First-principles data

* MgAl2O4 spinel (Fd-3m), As on O's site: r2SCAN meta-GGA nearest-neighbour As–Mg distance, charge state +2 2.52 Å, displacement of As from the lattice site in charge state +2 0.76 Å, nearest-neighbour As–Mg distance, charge state +1 2.42 Å, displacement of As from the lattice site in charge state +1 0.63 Å, nearest-neighbour As–Al distance, charge state 0 2.31 Å, displacement of As from the lattice site in charge state 0 0.54 Å